InN (P63mc) with Te on 6.25% of the N sites (2.0×10²¹ cm⁻³), periodic array of neutral dopants, at the undoped r2SCAN lattice, no spin-orbit coupling | r2SCAN (remark: not checked against measurements) | number of free electrons per dopant: 1
α-Ga₂O₃ (R-3c) containing 2.6×10²¹ cm⁻³ substitutional Cl on O sites (4.17% site fraction), periodic dopants in the neutral charge state, lattice vectors of the r2SCAN-relaxed undoped host, spin-orbit effects omitted | r2SCAN (remark: not checked against measurements) | number of free electrons per dopant: 1
BAs (F-43m) with 3.12% of the As atoms replaced by Te (1.1×10²¹ cm⁻³), periodic dopants in the neutral charge state, lattice vectors of the r2SCAN-relaxed undoped host, spin-orbit effects omitted | LAK on r2SCAN geometries (remark: not checked against measurements) | number of free electrons per dopant: 1
GaN:Cl (P63mc, [Cl] = 1.2×10²¹ cm⁻³, 2.78% of N sites), periodic dopants in the neutral charge state, lattice vectors of the r2SCAN-relaxed undoped host, spin-orbit effects omitted | TASK on r2SCAN geometries (remark: not checked against measurements) | number of free electrons per dopant: 2